Computed values

r2SCAN+rVV10 gives a Cr atom (in C5CrO5; bonded to 5 C, and to 3 Ru of the surface) of reacted Cr(CO)6 (split into C5CrO5 (on Ru) and CO (on Ru)) on Ru(0001), with a quarter layer of O in hcp hollows (2×2) (coverage 0.99 per nm²) (remark: other products may be lower) a shortest Cr–C bond length of 1.85 angstrom, a longest Cr–C bond of 1.91 angstrom, a min. Cr-Ru bond length (to surface) of 2.69 angstrom, a d_max(Cr–Ru) to the surface of 2.70 angstrom and a perpendicular height above the outermost heavy atom of the adsorbate-free substrate of 1.2 angstrom.
r2SCAN+rVV10 predicts that a Cr atom (in C5CrO5; bonded to 5 C and O, and to 2 Al of the surface) of reacted Cr(CO)6 (split into C5CrO5 (on Al and Ru) and CO (on Al and Ru)) on bare, unpassivated (110) RuAl (adsorbed at an areal density of 1.00/nm²) (remark: other products may be lower) has a shortest Cr–C bond length of 1.86 angstrom, a longest Cr–C bond of 2.42 angstrom, a d_Cr-O of 2.21 angstrom, a min. Cr-Al bond length (to surface) of 2.66 angstrom, a d_max(Cr–Al) to the surface of 2.72 angstrom and a perpendicular height above the outermost heavy atom of the adsorbate-free substrate of 2.1 angstrom.